At the r2SCAN meta-GGA level, SbPSe<sub>3</sub> (space group P2<sub>1</sub>/m, No. 11) shows a magnetic moment per atom of 0.00 μB per atom.
According to r2SCAN meta-GGA, Li<sub>2</sub>Be<sub>2</sub>SiTe<sub>5</sub> (space group P1, No. 1) has a magnetic moment per atom of 0.00 μB per atom.
According to r2SCAN meta-GGA, RbNa<sub>8</sub>Ga<sub>3</sub>P<sub>6</sub> (space group Pnma, No. 62) has a magnetic moment per atom of 0.00 μB per atom.
According to r2SCAN meta-GGA, NaLi<sub>2</sub>Sb (space group Pmm2, No. 25) has a magnetic moment per atom of 0.00 μB per atom.
At the r2SCAN meta-GGA level, HfGeS (space group P4/nmm, No. 129) shows a magnetic moment per atom of 0.00 μB per atom.
At the HSE06+D3 level, ScI<sub>3</sub> (space group R-3, No. 148) shows a magnetic moment per atom of 0.00 μB per atom.
According to r2SCAN+rVV10, Y<sub>4</sub>C<sub>2</sub>I<sub>5</sub> (space group C2/m, No. 12) has a magnetic moment per atom of 0.00 μB per atom.
According to DFT (PBE), AgS (space group Cmcm, No. 63) has a magnetic moment per atom of 0.00 μB per atom.